Computed values

the gas-phase oxidative addition RhCl(CO)2 + HF → RhHClF(CO)2 by PW6B95-D3(BJ)//ωB97X-D3(BJ) (remark: the same calculation in ωB97M-V missed its lab check on transition metals' reaction enthalpies) -> ΔH_r(T = 298 K) 34.9 kJ mol⁻¹
protonolysis reaction In(CH3)3 + CH3CH(CH3)OH → In(CH3CH(CH3)O)(CH3)2 + CH4 in the gas phase by PBE0-D3(BJ)//ωB97X-D3(BJ) -> ΔH_r(T = 298 K) -68.3 kJ mol⁻¹